Simulation summary

Formula	Case	Functional	Remark	¹⁷O quadrupolar coupling constant C_Q [MHz]	Asymmetry parameter η of the electric field gradient tensor
amorphous InGaZnO4 (a-InGaZnO4)	O atom (of a hydroxyl; neighbours Ga at 2.01 Å (which has 5 O), In at 2.18 Å (4 O); H at 0.986 Å; 0.99 Å from the defect) at interstitial H (charge -1; as a hydroxyl; nearest metals Zn at 2.3 Å, Ga at 2.3 Å, In at 2.6 Å, Ga at 2.7 Å and Ga at 3.2 Å)	HSE06 on r²SCAN geometries	such values missed their lab check; a learned potential made the glass; it may ionize in a larger cell; metals trap two of the electrons, and in HSE06 such forms are almost never as stable as charge +1; includes a lasting rearrangement of the glass	6.52	0.42